Formula  Space group  System  Method  Remark  Result
ScCu8Sn3  #156  -  DFT (r2SCAN)  -  lattice constant a 4.995 Å; lattice constant c 8.308 Å
Nb3Au2  I4/mmm  Li substituting for Au, 1 in 10  DFT (r2SCAN)  -  substitution energy 0.52 eV
SrSc4Zn5(110)  #123  film 9.6 angstroms in thickness  hybrid DFT (HSE06)  doubtful: it includes the strain energy of another functional's geometry  surface energy 1.11 J/m²
wurtzite-stannite Ag2ZnSiS4(010)  -  film 13.8 angstroms in thickness  r2SCAN+SOC  -  ionization potential 5.47 eV
CdSnZnO3  P21/m  (010) surface, 4.4 Å film  DFT (LDA)  doubtful: it includes the strain energy of another functional's geometry  surface energy 0.91 J/m²
Ga5AlP3As3  #156  neutral As monovacancy (V_As) (site 1 of 3), 36 atoms per supercell  EV93  -  largest spin moment on one atom 0.127 μB
rhombohedral perovskite BiAlO3  -  P-on-Al substitution (P_Al), 1 out of 8  DFT (r2SCAN)  -  calculated widest gap near the Fermi level 1.710 eV; calculated gap between filled and empty levels 1.710 eV
Ni2AuSn4(10-11)  #166  film 10.9 angstroms in thickness  DFT-PBEsol  -  surface energy 0.88 J/m²